Computed values

With PET-MAD-S 1.6 (machine-learned potential), we obtain for Cd2SnGeO6 (R3) a volume of 11.3 Å³ per atom.
With PBEsol, we obtain for InTi2C MAX phase (under 6 GPa) a volume of 14.1 Å³ per atom.
With PBEsol, we obtain for Ti2ZrBa3O9 (P4mm, #99) (+2% (001) biaxial strain) a volume of 13.6 Å³ per atom.
Calculations on Ga8P7Sb (Cm, #8) (uniaxial [010] strain of +3%) with GFN1-xTB (tight binding) yield a volume of 23.5 Å³ per atom.